First-principles data

Calculations on Cd3HgS4 in R3m (+3% biaxial strain in the (11-20) plane) with GGA-PBEsol yield a mean atomic volume of 25.7 Å³/atom.
With PET-OMAD-S (machine-learned potential), we obtain for rhombohedral LuMoN$_{2}$ in R-3m a VRH shear modulus G of 154.2 GPa, a Hill Young's modulus E$_{H}$ of 379.6 GPa, an elastic stiffness c11 of 435.0 GPa, an elastic stiffness c12 of 141.3 GPa, an elastic stiffness c13 of 142.9 GPa and an elastic stiffness c33 of 396.5 GPa.
Calculations on cubic NaBa$_{4}$Ta$_{3}$O$_{12}$ in Im-3m (shear strain of +1.5% between the [110] and [001] directions) with HSE yield a calculated smallest direct gap of 4.630 eV, an elastic strain energy of 0.821 meV per atom and a σ$_{shear}$ of 1.236 GPa.
Calculations on orthorhombic IrCo$_{6}$Ni$_{5}$ in Cmmm (+4.5% axial strain in the [001] direction) with HISS yield a calculated electronic band gap of 0.00 eV.
Calculations on tetragonal SnSiAs$_{2}$ in I-42d with HSE (remark: doubtful: it includes the strain energy of another functional's geometry) yield a formation energy of 0.11 eV per atom.
With r²SCAN, we obtain for rhombohedral Fe$_{3}$Si$_{2}$ in R-3m a total magnetic moment per atom of 1.24 Bohr magnetons per atom.
With r²SCAN, we obtain for Sr2CoWO6 in Fm-3m a unit-cell parameter a of 7.907 Å, a density of 6.906 g/cm^3 and a mean distance to the closest neighbouring atom of 2.109 Å.
Calculations on tetragonal ZrFeZn$_{5}$ in P4/mmm with DFT-LDA yield a mean density of states in a window of roughly ±0.2 eV centred on E$_{F}$ of 0.728 states/eV per atom, a spin polarization near the Fermi level of -41.82 % and a largest local magnetic moment (spin contribution) of 2.149 μ_B.
With PET-OMat-S (machine-learned potential), we obtain for orthorhombic Fe$_{3}$PtPd$_{2}$Ni$_{2}$ in Amm2 (-0.5% isotropic strain within the (010) plane) an elastic strain energy of 0.424 meV per atom and an average of the two in-plane principal stresses (tension taken as positive) of -1.046 GPa.
Calculations on weberite-type Gd$_{3}$NbO$_{7}$ in C222$_{1}$ (shear strain of +3% between the [010] and [100] directions) with r²SCAN yield a largest local magnetic moment (spin contribution) of 6.750 μ_B.
Calculations on cubic Ir$_{7}$Sn in Fm-3m with PET-OMat-S (machine-learned potential) yield a compression modulus of 301 GPa.
Calculations on trigonal Mg$_{4}$S$_{2}$SeTe in P3m1 (+2% biaxial (0001) strain at constant perpendicular cell length) with GGA-PBEsol yield a lowest Γ-point phonon frequency excluding acoustic modes (imaginary reported as negative) of 38.39 cm^-1, a mean electronic dielectric constant ε$_{∞}$ of 4.764 and a direction-averaged n(0) of 2.183.
Calculations on trigonal Sc$_{2}$CI$_{2}$ in P-3m1 (-0.5% isotropic strain within the (0001) plane) with HSE06+D3 yield a strain perpendicular to the (0001) plane of 0.154 %.
With r²SCAN, we obtain for cubic CrIr$_{7}$ in Fm-3m (+3% isotropic strain within the (111) plane) a total magnetic moment per atom of 0.24 Bohr magnetons per atom.
Calculations on orthorhombic Sr$_{4}$InSi$_{3}$ in Pmm2 with N12 yield a mean density of states in a window of roughly ±0.2 eV centred on E$_{F}$ of 0.378 states/eV per atom.
Calculations on tetragonal Pb$_{2}$ZrHfO$_{6}$ in P4mm with DFT-LDA yield a calculated electronic band gap of 2.08 eV.